First-principles data

According to PBEsol on r2SCAN+rVV10 geometries, substitutional La on the Hf site with a paired O vacancy at the 180° domain boundary on the (100) plane in polar Pca2₁ HfO2 (with the tetragonal pattern reversed and the polar layers in register, charge +1, defect at (0, 0, 0) and (0.25, -0.25, -0.25) of the non-polar parent's cell, 3-fold O site, one defect per 51 Å² of wall, wall moving with oxygen crossing the cation plane) (remark: not checked against measurements) has an intrinsic domain-wall motion barrier (no defect) for the same wall area of 0.103 eV.